DFT results

Task: estimate the r²SCAN result for intermetallic MgPd6Cu5 (Immm).
Answer: formation energy -0.3 eV atom⁻¹

Task: estimate the r2SCAN+U result for Na3Ni2SnO6 (sodium nickel tin oxide) (P-1).
Answer: formation energy -1.6 eV atom⁻¹

Q: What does r²SCAN give for SrAu4As2 (strontium gold arsenide) (P42/mnm)?
A: The formation energy is -0.4 eV atom⁻¹.

Task: estimate the r²SCAN result for V9O21(PO4) (I-4).
Answer: formation energy -2.4 eV atom⁻¹